{"compound": "amorphous Ga2O3", "system": "O atom (neighbours Ga at 1.83 Å (which has 4 O), Ga at 1.85 Å (4 O), Ga at 1.85 Å (4 O)), defect-free, quenched sample 8", "method": "r2SCAN ΔSCF", "remark": "not checked against measurements; a learned potential made the glass", "core-level O 1s binding-energy shift (relative to its element's mean in the defect-free film) [eV]": 0.63}
{"compound": "amorphous HfO2/amorphous InGaZn4O7 heterostructure", "system": "O atom (bonded to 1 H at 0.99 Å and 3 Hf at 2.14 to 2.40 Å; bonded to the added H; 2.6 Å into the amorphous HfO2 from the interface) at interstitial H (charge +1; 1.8 Å into the amorphous HfO2 from the interface) in a stack", "method": "PBEsol ΔSCF on HSE06 geometries", "remark": "atoms' shifts narrowly missed their lab check; one small model of the interface", "core-level O 1s binding-energy shift (relative to the same atom without the defect) [eV]": 1.93, "initial-state part of the O 1s shift (relative to the same atom without the defect) [eV]": 1.28, "final-state (screening) part of the O 1s shift (relative to the same atom without the defect) [eV]": 0.65}
{"compound": "amorphous In-Ga-Zn oxide (In:Ga:Zn = 1:1:4)", "system": "O atom (neighbours Ga at 1.81 Å (which has 4 O), Ga at 1.85 Å (4 O), In at 2.52 Å (6 O); 2.66 Å from the defect) at interstitial H (charge -1; as H on metal; nearest metals Zn at 1.6 Å, Ga at 2.2 Å, Ga at 2.6 Å, Ga at 3.0 Å and Zn at 3.1 Å)", "method": "r2SCAN ΔSCF", "remark": "not checked against measurements; a learned potential made the glass; usually not the lowest form at this charge; includes a lasting rearrangement of the glass; without the cell's charged background, about 0.2 eV higher per unit of positive charge", "core-level O 1s binding-energy shift (relative to its element's mean in the defect-free film) [eV]": -0.41}
{"compound": "cubic Y2O3", "space_group": "Ia-3", "system": "Bi on Y's site, charge +2, on the Y site with 6 O at 2.28 Å, atom: O with 1 Bi at 2.14 Å and 3 Y at 2.32 to 2.42 Å, 2.1 Å from the defect", "method": "HSE06 ΔSCF on r2SCAN geometries", "remark": "such values missed their lab check", "core-level O 1s binding-energy shift (relative to the perfect crystal) [eV]": 1.25}
{"compound": "hydroxylated α-Al2O3 (0001) facet with bridge-bonded OH at a surface concentration of 15.3/nm²", "system": "O atom (in C3H7AlO; bonded to C and Al) of the adsorbed product of the step O-H* + O-AlMe(OiPr)* → (O)2Al(OiPr)* + CH4 (earlier: AlMe2(OiPr) monomer binds at O-H and loses Me as CH4), 0.73 nm⁻² coverage", "method": "r2SCAN ΔSCF on r2SCAN+rVV10 geometries", "remark": "not checked against measurements; the product may have lower forms", "core-level O 1s binding-energy shift (relative to O bonded to C and Al in gaseous AlMe2(OiPr)) [eV]": -2.01, "initial-state part of the O 1s shift (relative to O bonded to C and Al in gaseous AlMe2(OiPr)) [eV]": -1.36, "final-state (screening) part of the O 1s shift (relative to O bonded to C and Al in gaseous AlMe2(OiPr)) [eV]": -0.65}
{"compound": "amorphous InGaZnO4 surface at a coverage of 6.9 OH per nm²", "system": "O atom (in ClH2OSi; bonded to H and Si; donating an H bond to O) of the adsorbed product of the step O-SiHCl2* + H2O → O-SiHCl(OH)* + HCl (earlier: SiHCl3 binds at O-H and loses Cl as HCl), 0.86 nm⁻² coverage", "method": "r2SCAN ΔSCF on r2SCAN+rVV10 geometries", "remark": "not checked against measurements; one small patch, and a learned potential made the glass; the surface is metastable, as it has a lower form; the product may have lower forms", "core-level O 1s binding-energy shift (relative to O bonded to 2 H in gaseous H2O) [eV]": -3.23, "initial-state part of the O 1s shift (relative to O bonded to 2 H in gaseous H2O) [eV]": -0.70, "final-state (screening) part of the O 1s shift (relative to O bonded to 2 H in gaseous H2O) [eV]": -2.53}
{"compound": "SiO2 on 4H-SiC(1-100)", "system": "O atom (bonded to 1 C at 1.52 Å and 2 Si at 1.83 to 1.91 Å; 4.5 Å from the defect's centre; 1.0 Å into the amorphous SiO2 from the interface) at an O vacancy (charge +2; 0.3 Å into the amorphous SiO2 from the interface) in a stack", "method": "HSE06 ΔSCF", "remark": "atoms' shifts narrowly missed their lab check; one small model of the interface", "core-level O 1s binding-energy shift (relative to the mean line inside the amorphous SiO2 without the defect) [eV]": 2.32}
{"compound": "hydroxylated hexagonal La2O3(0001), with 10.0 OH per nm²", "system": "surface O atom (bonded to 3 La, and to Ta of the adsorbate; 0.2 Å below the adsorbate-free surface's top heavy atom) beside the adsorbed product of the step O-H* + O-Ta(NMe2)4* → (O)2Ta(NMe2)3* + HNMe2 (earlier: Ta(NMe2)5 binds at O-H and loses NMe2 as HNMe2), coverage 0.83 per nm²", "method": "PBEsol ΔSCF on r2SCAN+rVV10 geometries", "remark": "its lab check passed, but had no case like this; one of several forms of this termination; the surface is metastable, as it has a lower form; the substrate's O line converged slowly; the product may have lower forms; a little less sure, as it converged slowly", "core-level O 1s binding-energy shift (relative to the substrate's own line) [eV]": 0.41}
{"compound": "a-Ga-Zn-O (cation ratio Ga:Zn = 1:5)", "system": "O atom (neighbours Ga at 1.85 Å (which has 3 O), Zn at 2.00 Å (4 O), Zn at 2.02 Å (4 O), Zn at 2.30 Å (4 O); 2.56 Å from the defect) at an O vacancy holding one H (charge +1; as H on metal; the missing O was bonded to 1 Ga and 3 Zn; nearest metals Ga at 1.7 Å, Zn at 2.0 Å, Zn at 2.3 Å, Zn at 2.4 Å and Zn at 3.4 Å)", "method": "LAK ΔSCF on r2SCAN geometries", "remark": "not checked against measurements; a learned potential made the glass; without the cell's charged background, about 0.2 eV higher per unit of positive charge", "core-level O 1s binding-energy shift (relative to its element's mean in the defect-free film) [eV]": 0.55}
{"compound": "amorphous In-Zn oxide (In:Zn = 5:1)", "system": "O atom (neighbours In at 2.10 Å (which has 6 O), In at 2.11 Å (5 O), In at 2.14 Å (6 O); 2.56 Å from the defect) at an O vacancy holding two H (charge 0; as two H on metals; the missing O was bonded to 3 In; nearest metals In at 2.0 Å, In at 2.3 Å, In at 2.5 Å, Zn at 2.9 Å and In at 3.4 Å)", "method": "r2SCAN ΔSCF", "remark": "not checked against measurements; a learned potential made the glass", "core-level O 1s binding-energy shift (relative to its element's mean in the defect-free film) [eV]": -0.82}
{"compound": "Si0.5Ge0.5(100)-(2×1), with one Cl on each dimer atom", "system": "O atom (bonded to 2 Si of the surface) of reacted N2O (split into N2 (with no bond to the surface) and O (on Si)), coverage 0.82 per nm²", "method": "r2SCAN ΔSCF on r2SCAN+rVV10 geometries", "remark": "not checked against measurements; one random arrangement of the alloy; other products may be lower", "core-level O 1s binding-energy shift (relative to O bonded to N in gaseous N2O) [eV]": -4.64, "initial-state part of the O 1s shift (relative to O bonded to N in gaseous N2O) [eV]": -1.16, "final-state (screening) part of the O 1s shift (relative to O bonded to N in gaseous N2O) [eV]": -3.48}
{"compound": "a-In-Zn-O (cation ratio In:Zn = 1:5)", "system": "O atom (neighbours Zn at 1.91 Å (which has 3 O), Zn at 1.93 Å (4 O), Zn at 2.02 Å (4 O), Zn at 2.03 Å (4 O)), undefected host, quenched structure no. 4", "method": "HSE06 ΔSCF on r2SCAN geometries", "remark": "not checked against measurements; a learned potential made the glass", "core-level O 1s binding-energy shift (relative to its element's mean in the defect-free film) [eV]": 0.22}
{"compound": "rhombohedral lanthanum aluminum oxide", "system": "substitutional Sb impurity at the Al site, charge 0, atom: O with 1 Al at 1.80 Å, 1 Sb at 2.18 Å and 4 La at 2.37 to 3.22 Å, 2.2 Å from the defect", "method": "PBEsol ΔSCF on r2SCAN geometries", "remark": "such values missed their lab check", "core-level O 1s binding-energy shift (relative to the perfect crystal) [eV]": -0.66}
{"compound": "Al2O3 layer on the (0001) surface of GaN", "system": "O atom (bonded to 1 H at 0.97 Å and 2 Al at 1.81 to 1.89 Å; bonded to the added H; 3.1 Å into the amorphous Al2O3 from the interface at the Ga face (0001) of GaN) at an O vacancy with added H (charge +3; 2.7 Å into the amorphous Al2O3 from the interface at the Ga face (0001) of GaN) in a stack", "method": "HSE06 ΔSCF", "remark": "atoms' shifts narrowly missed their lab check; one small model of the interface; the glass has partly ordered; includes a wider rearrangement of the stack; atoms move off their sites; the passivant doesn't stay bonded at the defect", "core-level O 1s binding-energy shift (relative to the mean line inside the amorphous Al2O3 without the defect) [eV]": 3.33}
{"compound": "β-Si3N4 (10-10) facet functionalized with NH2 at 4.5/nm² and NH at 4.5/nm²", "system": "O atom (in O2; bonded to O, and to Si of the surface; accepting an H bond from N) of reacted O3 (split into H2NO (with NH2 from the slab, with no bond to the surface) and O2 (on Si)), 0.76 nm⁻² coverage", "method": "HSE06 ΔSCF on r2SCAN+rVV10 geometries", "remark": "not checked against measurements; other products may be lower; less sure, as electrons probably drifted into a level that the hole pulls down", "core-level O 1s binding-energy shift (relative to O bonded to O in gaseous O3) [eV]": -4.93}
{"compound": "a-Ga-Zn-O (cation ratio Ga:Zn = 5:1)", "system": "O atom (neighbours Ga at 1.84 Å (which has 4 O), Ga at 1.88 Å (5 O), Ga at 1.93 Å (5 O)), undefected host, quenched structure no. 8", "method": "LAK ΔSCF on r2SCAN geometries", "remark": "not checked against measurements; a learned potential made the glass", "core-level O 1s binding-energy shift (relative to its element's mean in the defect-free film) [eV]": -0.21}
{"compound": "Mo(110)-electrode/monoclinic HfO2(010)/Mo(110)-electrode structure", "system": "O atom (bonded to 2 Hf at 2.08 to 2.10 Å and 2 Mo at 2.15 to 2.23 Å; 2.9 Å from the defect's centre; 1.8 Å into the monoclinic HfO2(010) from the electrode's outer plane) at N on O's site (1.4 Å outside the electrode's outer plane) in a stack", "method": "LAK ΔSCF on r2SCAN geometries", "remark": "atoms' shifts narrowly missed their lab check; one small model of the interface; the shift's zero is unsure by a few tenths of an eV", "core-level O 1s binding-energy shift (relative to the mean line 3 to 5.5 Å from the metal in the monoclinic HfO2(010) without the defect) [eV]": -0.34}
{"compound": "a-In-Ga-O (cation ratio In:Ga = 2:1)", "system": "O atom (neighbours Ga at 1.97 Å (which has 4 O), In at 2.17 Å (5 O), In at 2.22 Å (6 O), In at 2.24 Å (5 O); 2.65 Å from the defect) at an O vacancy (charge 0; the missing O was bonded to 4 In; nearest metals In at 1.8 Å, In at 1.9 Å, In at 2.4 Å, In at 2.5 Å and Ga at 3.5 Å)", "method": "HSE06 ΔSCF on r2SCAN geometries", "remark": "not checked against measurements; a learned potential made the glass", "core-level O 1s binding-energy shift (relative to its element's mean in the defect-free film) [eV]": 0.71}
{"compound": "clean anatase TiO2(101)", "system": "O atom (bonded to H and C; donating an H bond to O) of intact adsorbed acetic acid, 0.86 nm⁻² coverage", "method": "PBEsol ΔSCF on r2SCAN+rVV10 geometries", "remark": "not checked against measurements", "core-level O 1s binding-energy shift (relative to O bonded to H and C in gaseous AcOH) [eV]": -1.21}
{"compound": "TiN(001)–amorphous SiO2–TiN(001) junction with O added at an areal density of 1.7 nm⁻²", "system": "added O atom (bonded to 1 Si at 1.58 Å and 1 Ti at 1.84 Å with an angle of 134°; 1.8 Å into the amorphous SiO2 from the electrode's outer plane) at interstitial O (1.8 Å into the amorphous SiO2 from the electrode's outer plane) in a stack", "method": "LAK ΔSCF on r2SCAN geometries", "remark": "atoms' shifts narrowly missed their lab check; one small model of the interface; the shift's zero is unsure by a few tenths of an eV", "core-level O 1s binding-energy shift (relative to the mean line 3 to 5.5 Å from the metal in the amorphous SiO2 without the defect) [eV]": -2.23}
{"compound": "amorphous Al2O3/amorphous InGa3Zn2O8 heterostructure", "system": "O atom (bonded to 1 Ga at 1.82 Å, 1 Zn at 1.98 Å and 1 In at 2.08 Å; 1.6 Å from the defect's centre; 3.0 Å into the amorphous InGa3Zn2O8 from the interface) at interstitial H (charge +1; 1.6 Å into the amorphous InGa3Zn2O8 from the interface) in a stack", "method": "HSE06 ΔSCF", "remark": "atoms' shifts narrowly missed their lab check; one small model of the interface", "core-level O 1s binding-energy shift (relative to the same atom without the defect) [eV]": 0.56}
{"compound": "bare m-ZrO2(001) surface", "system": "O atom (in C5H7O2; bonded to C, and to 2 Zr of the surface) of reacted acetylacetone (enol) (split into C5H7O2 (on Zr) and H (on O)), 0.93 nm⁻² coverage", "method": "r2SCAN ΔSCF on r2SCAN+rVV10 geometries", "remark": "not checked against measurements; the surface is metastable, as it has a lower form; other products may be lower", "core-level O 1s binding-energy shift (relative to O bonded to C in gaseous Hacac) [eV]": 0.73, "initial-state part of the O 1s shift (relative to O bonded to C in gaseous Hacac) [eV]": 2.19, "final-state (screening) part of the O 1s shift (relative to O bonded to C in gaseous Hacac) [eV]": -1.46}
{"compound": "monoclinic HfO2(001) film on an amorphous SiO2 substrate", "system": "O atom (bonded to 2 Hf at 1.92 to 2.39 Å and 1 Y at 2.23 Å; bonded to the added Y; 0.8 Å into the monoclinic HfO2 from the interface) at Y on Hf's site (charge -1; 0.9 Å into the monoclinic HfO2 from the interface) in a stack", "method": "r2SCAN ΔSCF on HSE06 geometries", "remark": "atoms' shifts narrowly missed their lab check; one small model of the interface", "core-level O 1s binding-energy shift (relative to the mean line inside the monoclinic HfO2 without the defect) [eV]": -0.91}
{"compound": "a-In-Zn-O (cation ratio In:Zn = 1:1)", "system": "O atom (of a hydroxyl; neighbours Zn at 2.03 Å (which has 5 O), In at 2.27 Å (6 O), In at 2.36 Å (5 O); H at 0.984 Å; 0.98 Å from the defect) at interstitial H (charge +1; as a hydroxyl; nearest metals Zn at 2.5 Å, Zn at 2.6 Å, Zn at 2.6 Å, In at 2.6 Å and In at 2.8 Å)", "method": "LAK ΔSCF on r2SCAN geometries", "remark": "a learned potential made the glass; without the cell's charged background, about 0.2 eV higher per unit of positive charge", "core-level O 1s binding-energy shift (relative to its element's mean in the defect-free film) [eV]": 1.34}